First-principles data

Formula	Case	Theory	Remark	Result
amorphous Al2O3 with 7.2 OH/nm²	reaction [C4H12NSi]* + Mo(PhEt)2 → [C4H12NSi]Mo(PhEt)* + PhEt (Mo(PhEt)2 = bis(ethylbenzene)molybdenum) at a full inhibitor layer of bis(dimethylamino)dimethylsilane (bound by SiMe2(NMe2)2 + H* → SiC4H12N* + C2H7N; 1.8 per nm²), less one molecule per cell,, in-plane cell area 1.11 nm², pressure of the gas 10 Pa	transition-state theory on r2SCAN+rVV10	not checked against measurements; crowded by its periodic images; from a constrained structure, not a true saddle; one patch of a glass that a learned potential made; the slab has a lower form; with estimated vibrations	log10 of the prefactor of the reaction from the adsorbed state in s⁻¹ (250 °C) 12.2; log10 of the rate constant of the reaction from the adsorbed state in s⁻¹ (250 °C) -17.4
elementary step cyclo[CCCH2CH2CCHCHCH2]* → cyclo[CCCH2CHCCHCHCH2]* + H* on the Rh(211) surface	-	RPBE//rev-vdW-DF2	-	activation barrier from the adsorbed reactant 0.71 eV